Computed values

compound, symmetry, case, functional, remark, result
aluminum-doped Si3Ge (P-4m2) containing 3.8×10²⁰ cm⁻³ of substitutional Al_Si (1.04% of that sublattice), -, "ordered alloy, periodic array of neutral dopants, site beside 2 Si and 2 Ge, at the undoped r2SCAN lattice, site symmetry mm2, no spin-orbit coupling", LAK on r²SCAN geometries, "not checked against measurements; another form is close in energy, and other methods may prefer it", penetration of the Fermi level into the valence band of the impurity-free host with as many holes in a uniform negative background 0.182 eV
surface reaction SiH2Cl2_ads → SiHCl2_ads + H_ads on single-crystal Cu(111), -, -, harmonic transition-state theory on rev-vdW-DF2, this method missed its lab check on barriers, log10(k_f/s⁻¹) at 200 °C 13.0; log10(k_f/s⁻¹) at 300 °C 13.1; log10(k_f/s⁻¹) at 400 °C 13.1; log10 of the reverse reaction rate per site in s⁻¹ at unit coverages and 300 °C 9.4; log10 of the reaction probability per incident gas molecule at 300 °C -0.1
vacancy of In beside a vacancy of Se in free-standing monolayer InSe, -, -, rev-vdW-DF2, such values missed their lab check, "charge-state transition level (2+/+) referenced to the VBM -0.82 eV; charge-state transition level (2+/+) under the CBM 2.29 eV; Fermi-level position of the +2/+1 charge-state transition, with the vacuum level as zero -6.98 eV; charge-state transition level (+/0) referenced to the VBM 0.65 eV; charge-state transition level (+/0) under the CBM 0.82 eV; Fermi-level position of the +1/0 charge-state transition, with the vacuum level as zero -5.51 eV"
clean (001) surface of C54-TiSi2, -, "reaction MoCp2H2 → MoH2(C5H5)* + C5H5* (MoCp2H2 = bis(cyclopentadienyl)dihydridomolybdenum), 1.57 nm² supercell", optB88-vdW//r²SCAN+rVV10, not checked against measurements; other bonds change too; the slab has a lower form, "final-state energy with products adsorbed, relative to reactants at infinite separation -3.62 eV"
"fluorine-doped penta-PdSe2 monolayer, fluorine on the selenium site, free-standing", -, -, r²SCAN+rVV10, -, most stable charge state for E_F at midgap 0.00 e
elementary step *MoH → *Mo + *H on Mo(110), -, -, optB88-vdW//rev-vdW-DF2, this method puts whole depositions too far uphill, ΔE_rxn (species adsorbed separately) -0.18 eV
AbA BaC-stacked antiparallel heterobilayer of MgCl2 on H-MoTe2, -, "atomic planes listed from the bottom, A/B/C for anions, layers strained to share one in-plane unit cell", optB86b-vdW, not checked against measurements, valence band edge referenced to the upper vacuum level -4.918 eV; conduction band edge with respect to the vacuum level above the slab -3.840 eV
wurtzite Zn0.67Mg0.33O with Be on 8.33% of the cation sites, -, "stress-free, one quasi-random Zn28Mg16Be4O48 cell, lowest unconstrained path found for polarization reversal in 48 formula units", r²SCAN+rVV10, not checked against measurements, barrier height for polarization switching 51.7 meV per formula unit
beta-trisilicon tetranitride, "P63/m, no. 176", "C at the Si position paired with O at the N position (C_Si–O_N), charge 0, spin 1/2, on the N site with 3 Si at a mean 1.73 Å, about Cs symmetry, nucleus: Si with 4 N at 1.73 to 1.78 Å, 2.9 Å from the atom with the most spin, mean of 2 alike", r²SCAN on HSE06 geometries, -, site spin magnetisation (Voronoi-cell integration) 0.026 electrons
surface-fluorinated rutile-type SnO2(110) with an areal F density of 9.3 nm⁻², -, "ligand transfer F* + BCl3 → Cl* + BFCl2, which hands Cl to a top Sn atom (originally bonded to 5 O and 1 F), 1.29 nm² surface cell", transition-state theory on HSE06-D3(BJ)//r²SCAN+rVV10, r2SCAN+rVV10 missed its lab check on barriers; its electronic state is in doubt; sensitive to the slab's thickness, "log10 of the reaction rate per free site (s⁻¹) from the gas at 1 Torr and 150 °C -2.5; log10 of the reaction rate per free site (s⁻¹) from the gas at 1 Torr and 250 °C -1.9; log10 of the reaction rate per free site (s⁻¹) from the gas at 1 Torr and 350 °C -1.4; log10 of the surface reaction rate constant in s⁻¹ at 150 °C, from the adsorbed state 3.6; log10 of the surface reaction rate constant in s⁻¹ at 250 °C, from the adsorbed state 5.1; log10 of the surface reaction rate constant in s⁻¹ at 350 °C, from the adsorbed state 6.1"
"TiN(111) covered by a complete O layer continuing the N sublattice, with H on one third of the O atoms", -, "inhibitor layer of butylphosphonic acid (bound by BuPO3H2 → BuPO3H2*), 1.62 nm² supercell", r²SCAN+rVV10, this method missed its lab check on layers' densities and losses, "saturation packing density, limited by available sites or by a loss of over 0.5 eV in energy gain relative to the first molecule 4.9 molecules per nm²"
"(Y, H) co-doped anatase TiO2 (2 Y_Ti + 2 H_i in 8 f.u.)", -, "lowest-energy configuration found, zero stress, space group P1, axes of the ideal anatase cell with a ≤ b", DFT-LDA, not checked against measurements; the anatase cell is partly reconstructed; includes local shifts around the defects, mean Ti polar displacement ⟨u_a⟩ 0.013 Å; average polar displacement of Ti along b 0.015 Å; mean polar off-centring of titanium along the c axis 0.052 Å; polarization estimated from nominal ionic charges 7.9 μC/cm²